Computed values

AlMn2Hf3 (space group P4/mmm, tetragonal) by DFT-r2SCAN -> ⟨V_Bader⟩(Hf) 15.2 Å³, ⟨V_Bader⟩(Mn) 17.5 Å³, ⟨V_Bader⟩(Al) 19.4 Å³
Sc2CoZnC (space group P4/mmm) by DFT-r2SCAN -> volume per atom 15 Å³ per atom
VTaCa2O6 (space group P-1, triclinic) by r2SCAN+U -> magnitude of the Ta quadrupole coupling constant 569 MHz, highest Ta NQR frequency 121 MHz, vanadium electric field gradient (V_zz) -8.62 ×10²¹ V/m², quadrupole asymmetry parameter for vanadium 0.08, magnitude of the V quadrupole coupling constant 10.8 MHz, highest V NQR frequency 2.32 MHz
PbNpZrO6 (space group P-31c) by DFT-r2SCAN -> E above hull 88 meV atom⁻¹, E_coh 6.16 eV per atom, density ρ 7.37 g/cm^3, formation energy with SOC -2.825 eV per atom
TiMnFe2 (space group P4/mmm) by DFT-r2SCAN -> magnitude of the Mn quadrupole coupling constant 7.77 MHz, highest Mn NQR frequency 2.33 MHz, iron electric field gradient (V_zz) 2.51 ×10²¹ V/m², quadrupole asymmetry parameter for iron 0.14
Ca3P (space group P2_1/m, monoclinic) by r2SCAN+rVV10 -> ρλ figure of merit along the worst transport axis 102 ×10⁻¹⁶ Ω m²
BaPd4Sn2 (space group I4/mcm) by DFT-r2SCAN -> magnitude of the Pd quadrupole coupling constant 89.0 MHz, highest Pd NQR frequency 23.6 MHz, tin electric field gradient (V_zz) -8.92 ×10²¹ V/m², quadrupole asymmetry parameter for tin 0.63
TaCrBiO6 (space group Cmm2, orthorhombic) by r2SCAN+U -> m_e* 0.92 mₑ